## InHfB in P-6m2
DFT (r2SCAN) results
G: 65.2 GPa
modulus of elasticity in tension: 167 GPa

## FeTiN2 in Pnma
DFT (r2SCAN) results
G: 71 GPa
modulus of elasticity in tension: 191 GPa

## Ir2OsTa in Cmcm
DFT (r2SCAN) results
G: 203 GPa
modulus of elasticity in tension: 510 GPa

## Al13Mo5 in C2/m
DFT (r2SCAN) results
G: 107 GPa
modulus of elasticity in tension: 260 GPa

## Al8Sr2C7 in R-3m
DFT (r2SCAN) results
G: 113 GPa
modulus of elasticity in tension: 267 GPa

## W2V2Bi4O17 in P1
r²SCAN+U results
G: 29 GPa
modulus of elasticity in tension: 67 GPa

## Ti28N33 in Fmmm
DFT (r2SCAN) results
G: 171 GPa
modulus of elasticity in tension: 419 GPa

## Be17Lu2 in R-3m
DFT (r2SCAN) results
G: 132 GPa
modulus of elasticity in tension: 285 GPa

## Tl2Ag5O6 in P-31m
DFT (r2SCAN) results
G: 13 GPa
modulus of elasticity in tension: 36 GPa

## PbBa2TeO6 in C2/m
r²SCAN+rVV10 results
G: 28 GPa
modulus of elasticity in tension: 77 GPa

## FeGd2N3 in Immm
DFT (r2SCAN) results
G: 114 GPa
modulus of elasticity in tension: 281 GPa

## ZnLaSrSbO6 in Pc
DFT (r2SCAN) results
G: 62 GPa
modulus of elasticity in tension: 163 GPa

## Ni4ScThLa2 in Pm
DFT (r2SCAN) results
G: 19 GPa
modulus of elasticity in tension: 54 GPa

## Tc9CrAs19Te in Pm
r²SCAN+rVV10 results
G: 88 GPa
modulus of elasticity in tension: 218 GPa

## Ga2BeSiN4 in I-4
DFT (r2SCAN) results
G: 145 GPa
modulus of elasticity in tension: 354 GPa

## VTiO4 in P2_1/m
r²SCAN+rVV10 results
G: 63 GPa
modulus of elasticity in tension: 170 GPa

## TlBiMoO5 in P-1
DFT (r2SCAN) results
G: 12 GPa
modulus of elasticity in tension: 29 GPa

## NbGeSb in P4/nmm
DFT (r2SCAN) results
G: 92 GPa
modulus of elasticity in tension: 223 GPa

## MnAgF6 in P-1
r²SCAN+U results
G: 18 GPa
modulus of elasticity in tension: 45 GPa

## Re3RuNi2O11F in Cm
DFT (r2SCAN) results
G: 93 GPa
modulus of elasticity in tension: 246 GPa

## Al5MgLu5SiO18 in P-1
DFT (r2SCAN) results
G: 128 GPa
modulus of elasticity in tension: 323 GPa

## Ca33Mn4SnO38 in R3
r²SCAN+U results
G: 75 GPa
modulus of elasticity in tension: 185 GPa

## Al2O3 in P6_3/mmc
DFT (r2SCAN) results
G: 125 GPa
modulus of elasticity in tension: 319 GPa
lab value: Al2O3 (R-3c): shear modulus 162 GPa (isotropic average); Al2O3 (sapphire, R-3c): Young's modulus 379 GPa (single crystal)

## PdPt2Ag12Au21 in P-3m1
DFT (r2SCAN) results
G: 30 GPa
modulus of elasticity in tension: 84 GPa